Computed values

Within r²SCAN+rVV10, the reaction B-C + H2O → B-OH + H-C of one molecule with one B-C bond in amorphous SiBCN containing 8 atomic percent hydrogen (modeled as Si28B24N54C8H10) (at one 1.59 Å bond picked for a low transition state, with the attacked B bonded to 2 N and 1 C, and the leaving C to 3 B and 1 Si at angles of 99°, 116° and 126° to the bond, with the molecule beside it, before it reacts) (remark: the glass is a bond-switching model) is found to have a B(attacked)–C(leaving) distance of 1.66 angstrom, a B(attacked)–O(molecule) distance of 1.61 angstrom, a distance d(O–H) between the molecule's O and the H being transferred of 1.00 angstrom and a distance between the leaving C and the transferred H of 2.38 angstrom.